Task: estimate the r2SCAN with half a core hole result for an O atom (neighbours Ga at 1.84 Å (which has 4 O), Ga at 1.90 Å (4 O), Ga at 1.93 Å (4 O); 3.87 Å from the defect) at an O vacancy (charge +2; the missing O was bonded to 2 In and 1 Ga; nearest metals Ga at 2.2 Å, In at 2.5 Å, Ga at 2.5 Å, In at 2.9 Å and In at 3.5 Å) in non-crystalline In-Ga oxide of metal composition In:Ga = 1:2 (remark: such values missed their lab check; a learned potential made the glass).
Answer: chemical shift of the O K absorption edge onset vs. the same atom with the defect absent 0.53 eV and O K-edge XANES centroid shift (same atom, with defect minus without) 0.01 eV

Q: What does LAK with a full core hole on r2SCAN geometries give for an O atom (of a hydroxyl; neighbours Ga at 2.02 Å (which has 5 O), Ga at 2.15 Å (5 O), In at 2.32 Å (6 O); H at 0.991 Å; 0.99 Å from the defect) at interstitial H (charge +1; as a hydroxyl; nearest metals Ga at 2.5 Å, Ga at 2.6 Å, In at 2.8 Å, Ga at 2.8 Å and Ga at 2.8 Å) in amorphous In-Ga oxide (In:Ga = 1:5) (remark: such values missed their lab check; a learned potential made the glass; includes a lasting rearrangement of the glass)?
A: The chemical shift of the O K absorption edge onset vs. the same atom with the defect absent is 1.74 eV and the O K-edge XANES centroid shift (same atom, with defect minus without) is 0.57 eV.